First-principles data

crystal  symmetry  theory  remark  result
HInSe₂  R3m  MACE-MPA-0 (machine-learned potential)  -  elastic modulus C11 48.92 GPa; elastic modulus C12 35.73 GPa; elastic modulus C13 6.10 GPa; elastic modulus C33 43.63 GPa; elastic modulus C44 -1.45 GPa
CsLi₂Sb  Fm3̄m  SevenNet-l3i5 (machine-learned potential)  doubtful: the cell is unstable against strain in DFT  elastic modulus C11 48.10 GPa; elastic modulus C12 12.99 GPa; elastic modulus C44 -39.83 GPa